Simulation summary

Crystal & System & Method & Remark & Result \\
\hline
the gas-phase silylation NbF5 + Si2H6 → Nb(SiH3)F4 + SiH3F & - & r2SCAN-D4//ωB97X-D3(BJ) & not checked against measurements & reaction enthalpy at 298 K 45.8 kJ/mol \\
the gas-phase reaction H2O2 → 2 OH & - & optB88-vdW//PBE0-D3(BJ) & not checked against measurements & reaction enthalpy at 298 K 229.0 kJ/mol \\
gas-phase reaction vtms → SiH(CH3)3 + C2H2 & vtms: vinyltrimethylsilane, SiC5H12 & r2SCAN-D4//PBE0-D3(BJ) & not checked against measurements & reaction enthalpy at 298 K 191.9 kJ/mol \\
gas-phase reaction Al(N(CH3)2)Br2 → AlBr2 + N(CH3)2 & - & rev-vdW-DF2//PBE0-D3(BJ) & not checked against measurements & reaction enthalpy at 298 K 353.9 kJ/mol \\
gas-phase reaction Al(CH3CH(CH2)CH3)3 → Al(CH3CH(CH2)CH3)2(CH3CHCH2) + CH3 & - & ωB97M-V//PBE0-D3(BJ) & not checked against measurements & reaction enthalpy at 298 K 323.2 kJ/mol \\
gas-phase reaction Lu(NEt2)3 → LuH(NEt2)2 + EtN=CHMe & - & ωB97M-V//PBE0-D3(BJ) & not checked against measurements & reaction enthalpy at 298 K 174.0 kJ/mol; Gibbs energy of reaction at 298 K and 1 bar 115 kJ/mol; Gibbs energy of reaction at 500 K and 1 bar 71 kJ/mol; Gibbs energy of reaction at 700 K and 1 bar 28 kJ/mol \\
gas-phase reaction BCl3 + HF → BFCl2 + HCl & - & CCSD(T)//PBE0-D3(BJ) & - & reaction enthalpy at 298 K -58.9 kJ/mol \\
gas-phase reaction ZnH(OMe) → ZnH2 + HCHO & - & ωB97M-V//PBE0-D3(BJ) & not checked against measurements & reaction enthalpy at 298 K 122.5 kJ/mol; Gibbs energy of reaction at 298 K and 1 bar 86 kJ/mol; Gibbs energy of reaction at 500 K and 1 bar 60 kJ/mol; Gibbs energy of reaction at 700 K and 1 bar 34 kJ/mol \\
the gas-phase ligand exchange TiF4 + AlCl3 → TiClF3 + AlCl2F & - & CCSD(T)//ωB97X-D3(BJ) & not checked against measurements & reaction enthalpy at 298 K -3.0 kJ/mol \\
gas-phase ligand exchange Mo(CH2CHCH2)Cp(CO)2 + AlCl3 → Mo(CH2CHCH2)Cl(CO)2 + AlCpCl2 & - & r2SCAN-D4//ωB97X-D3(BJ) & not checked against measurements & reaction enthalpy at 298 K 152.3 kJ/mol \\
gas-phase reaction AlCl3 → AlCl2 + Cl & - & CCSD(T)//PBE0-D3(BJ) & not checked against measurements & reaction enthalpy at 298 K 479.2 kJ/mol \\
gas-phase reaction Rh(thd)(C2H4)2 + NH3 → Rh(NH2)(C2H4)2 + Hthd & thd: 2,2,6,6-tetramethyl-3,5-heptanedionato & ωB97M(2)//PBE0-D3(BJ) & not checked against measurements & reaction enthalpy at 298 K 180.7 kJ/mol \\
gas-phase reaction Ni(Me-amd)2 → NiH(Me-amd) + CH3NC(CH3)NCH2 & Me-amd: N,N'-dimethylacetamidinate & r2SCAN-D4//PBE0-D3(BJ) & not checked against measurements; a ground state's spin is unsure & reaction enthalpy at 298 K 284.0 kJ/mol \\
gas-phase reaction HF + cyclo[OSiH2OSiH2OSiH2] → HOSiH2OSiH2OSiH2F & second reactant: a molecular model of a siloxane ring of three Si; surface modeled: silica & r2SCAN-D4//ωB97X-D3(BJ) & not checked against measurements & reaction enthalpy at 298 K -61.7 kJ/mol \\
gas-phase reaction Ti(N(CH3)2)3Cp → Ti(N(CH3)2)3 + Cp & - & RPBE//PBE0-D3(BJ) & not checked against measurements & reaction enthalpy at 298 K 249.7 kJ/mol \\
gas-phase reaction SiMe3Et → SiHMe3 + C2H4 & - & ωB97M-V//PBE0-D3(BJ) & not checked against measurements & reaction enthalpy at 298 K 129.5 kJ/mol; Gibbs energy of reaction at 298 K and 1 bar 86 kJ/mol; Gibbs energy of reaction at 500 K and 1 bar 56 kJ/mol; Gibbs energy of reaction at 700 K and 1 bar 26 kJ/mol \\
the gas-phase reaction Al(CH3)2I → Al(CH2)I + CH4 & - & r2SCAN-D4//PBE0-D3(BJ) & not checked against measurements & reaction enthalpy at 298 K 278.8 kJ/mol \\
gas-phase reaction Al(CH3)I2 → AlI2 + CH3 & - & ωB97M(2)//PBE0-D3(BJ) & not checked against measurements & reaction enthalpy at 298 K 338.5 kJ/mol \\
the gas-phase oxidative addition Ru(acac)2(CO) + H2 → RuH2(acac)2(CO) & acac: acetylacetonate & ωB97M-V//ωB97X-D3(BJ) & this method missed its lab check on transition metals' reaction enthalpies; a species has a lower, rearranged form & reaction enthalpy at 298 K 31.7 kJ/mol; Gibbs energy of reaction at 100 °C and 1 bar 76.3 kJ/mol; Gibbs energy of reaction at 200 °C and 1 bar 88.8 kJ/mol; Gibbs energy of reaction at 300 °C and 1 bar 101.3 kJ/mol; Gibbs energy of reaction at 400 °C and 1 bar 113.9 kJ/mol \\
the gas-phase ligand exchange MoOCl4 + SiH2Cl2 → MoH(O)Cl3 + SiHCl3 & - & ωB97M-V//ωB97X-D3(BJ) & not checked against measurements & reaction enthalpy at 298 K -54.8 kJ/mol; Gibbs energy of reaction at 100 °C and 1 bar -59.6 kJ/mol; Gibbs energy of reaction at 200 °C and 1 bar -61.1 kJ/mol; Gibbs energy of reaction at 300 °C and 1 bar -62.5 kJ/mol; Gibbs energy of reaction at 400 °C and 1 bar -64.0 kJ/mol \\
gas-phase reaction SeH(OtBu) → Se + tBuOH & - & ωB97M-V//PBE0-D3(BJ) & not checked against measurements & reaction enthalpy at 298 K 86.6 kJ/mol; Gibbs energy of reaction at 298 K and 1 bar 50 kJ/mol; Gibbs energy of reaction at 500 K and 1 bar 24 kJ/mol; Gibbs energy of reaction at 700 K and 1 bar -1 kJ/mol \\
gas-phase reaction CH3NNH → CH3NN + H & - & rev-vdW-DF2//PBE0-D3(BJ) & not checked against measurements & reaction enthalpy at 298 K 271.0 kJ/mol \\
gas-phase reaction SiH3I → SiHI + H2 & - & PBE0-D3(BJ) & not checked against measurements & reaction enthalpy at 298 K 196.1 kJ/mol; reaction entropy at 298 K and 1 bar 130 J/(mol K) \\
gas-phase reaction SiH3OCH3 → SiH3O + CH3 & - & r2SCAN-D4//PBE0-D3(BJ) & not checked against measurements & reaction enthalpy at 298 K 354.7 kJ/mol \\